Simulation summary

crystal; space group; method; result; experiment
ZrTa4N5 (zirconium tantalum nitride); R-3m; r2SCAN meta-GGA; "ρ_calc 13.46 g/cc; decomposition energy (negative if stable) 104 meV/atom; cohesive energy Ec 7.52 eV atom⁻¹; electronic density of states at the Fermi level N(EF) 0.32 per eV per atom"; -
FeAl; P4/mmm; r2SCAN meta-GGA; "ρ_calc 5.45 g/cc; cohesive energy Ec 4.33 eV atom⁻¹; electronic density of states at the Fermi level N(EF) 0.501 per eV per atom"; FeAl (Pm-3m): density 5.56 g/cm³